Simulation summary

CeAsO(101) surface (I4/mmm) by r2SCAN (remark: on (101), N next to Ce, H to As) => dissociative chemisorption energy of NH3 with fragments on neighbouring sites at the r²SCAN level 0.48 eV
Sr6Ga5N (R-3c), (10-14) surface by r2SCAN (remark: on (10−14), N next to Sr, H to Ga and Sr) => dissociative chemisorption energy of NH3 with fragments on neighbouring sites at the r²SCAN level -1.94 eV
Fe2Co13(-113) surface (P-1) by r2SCAN (remark: on (−113), nearest to Co and Fe) => dissociative chemisorption energy of NH3 with fragments on neighbouring sites at the r²SCAN level -1.07 eV
Ba2MnZn2As2O2 (I4/mmm), (105) surface by r2SCAN (remark: on (105), N next to Ba and Mn, H to O) => dissociative chemisorption energy of NH3 with fragments on neighbouring sites at the r²SCAN level -1.12 eV
NaCu2Ga3(100) surface (Cmcm) by r2SCAN (remark: on the NaGa side of (100), N next to Na, H to Ga) => dissociative chemisorption energy of NH3 with fragments on neighbouring sites at the r²SCAN level 0.09 eV
MnCoGe(0001) surface (P63mc) by r2SCAN (remark: on the Mn side of (0001), N next to Mn, H to Co) => dissociative chemisorption energy of NH3 with fragments on neighbouring sites at the r²SCAN level -0.43 eV
B2 TiCo (Pm-3m), (111) surface by r2SCAN (remark: on (111), next to Co and Ti) => dissociative chemisorption energy of NH3 with fragments on neighbouring sites at the r²SCAN level -2.30 eV
ZnSc6S4 (Cmcm), (130) surface by r2SCAN (remark: on (130), N next to Sc, H to Sc and Zn) => dissociative chemisorption energy of NH3 with fragments on neighbouring sites at the r²SCAN level -2.32 eV
NiB(111) surface (Cmcm) by r2SCAN (remark: on (111), next to B and Ni) => dissociative chemisorption energy of NH3 with fragments on neighbouring sites at the r²SCAN level -1.31 eV
Ni4Be3Ge(112) surface (P4/mmm) by r2SCAN (remark: on (112), N next to Be and Ni, H to Ni) => dissociative chemisorption energy of NH3 with fragments on neighbouring sites at the r²SCAN level -1.21 eV
Zr4In2N(001) surface (I41/amd) by r2SCAN (remark: on (001), next to Zr) => dissociative chemisorption energy of NH3 with fragments on neighbouring sites at the r²SCAN level -0.89 eV
Fe2MnGe(110) surface (Fm-3m) by r2SCAN (remark: on (110), next to Fe and Mn) => dissociative chemisorption energy of NH3 with fragments on neighbouring sites at the r²SCAN level -1.60 eV
Na15Pb4(110) surface (I-43d) by r2SCAN (remark: on the second side of (110), N next to Na, H to Pb) => dissociative chemisorption energy of NH3 with fragments on neighbouring sites at the r²SCAN level -0.41 eV
Ni2TiSn(110) surface (Fm-3m) by r2SCAN (remark: on (110), next to Ni and Ti) => dissociative chemisorption energy of NH3 with fragments on neighbouring sites at the r²SCAN level -2.05 eV
La9Sb5O5(001) surface (P4/n) by r2SCAN (remark: on (001), next to La) => dissociative chemisorption energy of NH3 with fragments on neighbouring sites at the r²SCAN level -1.27 eV
Re2FeSi(001) surface (Imm2) by r2SCAN (remark: on the ReFe side of (001), next to Fe and Re) => dissociative chemisorption energy of NH3 with fragments on neighbouring sites at the r²SCAN level -1.53 eV